At the BEEF-vdW level, CVZr<sub>2</sub> (space group P-6m2) shows a density of states within about 0.2 eV of the Fermi level of 1.160 states/eV per atom. At the r²SCAN level, Hf5Ag (space group P4/mmm) shows a density of states within about 0.2 eV of the Fermi level of 0.971 states/eV per atom. At the HSE level, CuGeSr<sub>2</sub> (space group Amm2) shows a density of states within about 0.2 eV of the Fermi level of 0.496 states/eV per atom and a mean Fermi velocity of 4.115 10⁵ m/s. According to DFT-LDA, LaSeSiY (space group R3m) has a density of states within about 0.2 eV of the Fermi level of 0.297 states/eV per atom and a mean Fermi velocity of 3.964 10⁵ m/s. According to SCAN+rVV10, PtSi<sub>2</sub>Y<sub>3</sub>Zn<sub>3</sub> (space group P-62m) has a density of states within about 0.2 eV of the Fermi level of 0.389 states/eV per atom. At the GGA-PBEsol level, MoN<sub>4</sub>NbTi<sub>2</sub> (space group P-6m2) shows a density of states within about 0.2 eV of the Fermi level of 0.640 states/eV per atom, a shear modulus (Hill average) of 196.1 GPa, a Young's modulus (Hill average) of 488.2 GPa, an elastic constant C11 of 538.5 GPa, an elastic constant C12 of 205.1 GPa and an elastic constant C13 of 171.3 GPa. According to DFT-LDA, NbRu<sub>6</sub>Ti (space group P4/mmm) has a density of states within about 0.2 eV of the Fermi level of 1.205 states/eV per atom. According to DFT-LDA, Al<sub>3</sub>Zn<sub>2</sub> (space group R-3m) has a density of states within about 0.2 eV of the Fermi level of 0.338 states/eV per atom. According to optB86b-vdW+U, GdOSn (space group P4/nmm) has a density of states within about 0.2 eV of the Fermi level of 0.205 states/eV per atom, a spin polarisation near the Fermi level of 0.87 % and a largest spin moment on one atom of 6.851 μB. According to DFT-LDA, MoAl (space group Fd-3m) has a density of states within about 0.2 eV of the Fermi level of 0.290 states/eV per atom. At the AM05 level, rock salt CZr (space group Fm-3m) shows a density of states within about 0.2 eV of the Fermi level of 0.154 states/eV per atom and a mean Fermi velocity of 5.580 10⁵ m/s. According to DFT-LDA, Al<sub>3</sub>CaFe<sub>2</sub> (space group P4/mmm) (shear strain of +3.38% between the [110] and [001] directions) has a density of states within about 0.2 eV of the Fermi level of 1.094 states/eV per atom, a spin polarisation near the Fermi level of -37.99 % and a largest spin moment on one atom of 1.337 μB. At the r²SCAN level, MgNiP (space group P4/nmm) shows a density of states within about 0.2 eV of the Fermi level of 0.505 states/eV per atom, a shear modulus (Hill average) of 62.28 GPa, a Young's modulus (Hill average) of 158.8 GPa, an elastic constant C11 of 197.5 GPa, an elastic constant C12 of 60.27 GPa and an elastic constant C13 of 83.72 GPa. According to SOGGA, Cu<sub>2</sub>LaP<sub>2</sub>Sr (space group P-3m1) has a density of states within about 0.2 eV of the Fermi level of 0.362 states/eV per atom. According to WC, Si2GeSn (space group P3m1) has a density of states within about 0.2 eV of the Fermi level of 0.138 states/eV per atom. According to r2SCAN+rVV10, NbVW (space group I4mm) has a density of states within about 0.2 eV of the Fermi level of 1.044 states/eV per atom and a mean Fermi velocity of 4.485 10⁵ m/s. According to HSE, Bi<sub>2</sub>In<sub>4</sub>Sr (space group C2/m) (in the unit cell of BaIn<sub>4</sub>Bi<sub>2</sub>) has a density of states within about 0.2 eV of the Fermi level of 0.434 states/eV per atom. According to HSE, Mo<sub>3</sub>TaTi<sub>2</sub> (space group P3m1) has a density of states within about 0.2 eV of the Fermi level of 0.722 states/eV per atom. According to r²SCAN, Pt (space group Fm-3m) (+2.25% (111) biaxial strain, out-of-plane dimension fixed) (remark: doubtful: the average over energy may be far from the value at the Fermi level itself, and can even change the other way) has a density of states within about 0.2 eV of the Fermi level of 1.831 states/eV per atom. At the SCAN level, MgNi2Ga (space group P4/mmm) shows a density of states within about 0.2 eV of the Fermi level of 0.550 states/eV per atom and a mean Fermi velocity of 4.658 10⁵ m/s. At the GGA-PBEsol level, Co<sub>2</sub>HfSi<sub>2</sub> (space group I4/mmm) (ε<sub>biax</sub> = +2% in the (110) plane) shows a density of states within about 0.2 eV of the Fermi level of 0.511 states/eV per atom, an energy relative to the unstrained cell of 13.49 meV/atom and a mean in-plane stress, positive in tension of 8.122 GPa. According to DFT-LDA, Cu<sub>2</sub>GaPSe<sub>4</sub> (space group I-42m) (in the unit cell of Cu<sub>2</sub>GaAsSe<sub>4</sub>) has a density of states within about 0.2 eV of the Fermi level of 0.270 states/eV per atom. At the DFT-LDA level, Cd4ZnSe5 (space group R-3m) (on the lattice of Mg4ZnSe5) shows a density of states within about 0.2 eV of the Fermi level of 0.301 states/eV per atom. According to r2SCAN+SOC, Ta4C2PS (space group #187) (using the V4C2PS cell parameters) has a density of states within about 0.2 eV of the Fermi level of 0.314 states/eV per atom.